Calculated properties

RuCo₂NiPtAl₅ [Amm2] by PET-OMat-S (machine-learned potential) -> average volume per atom 12.8 Å³ per atom
Mg₂AgAuO₄ [Cmmm] by SevenNet-0 (machine-learned potential) -> bulk modulus B0 101 GPa
La2Pd4Sn3Ge [C222] by r²SCAN -> density of electronic states g(E) within roughly 0.4 eV on either side of the Fermi level 0.533 states/eV per atom
TiTaRu₆ [P4/mmm], Ni incorporated on the Ru sublattice (next to 8 Ru and 4 Ti), 1/24 substitution by GGA-PBEsol -> energy of substitution -0.01 eV
MgHg3S3Se [R3m], (11-20) surface, 8.3 Å film by r²SCAN -> CBM depth below vacuum 4.52 eV
Ag₂HgGeSe₂Te₂ (1 1 0) [Fmm2], 15.3 Å thick layer by GAM -> VBM depth below vacuum 5.04 eV
Rb2AgNiF6 [Fm-3m], (110) surface, 8.9 Å film by HSE (remark: doubtful) -> CBM depth below vacuum 5.95 eV
NbPt7 [C2/m], neutral H interstitial, 32-atom cell, Pt-rich by HSE (remark: doubtful: it includes the strain energy of another functional's geometry) -> ΔEf 0.43 eV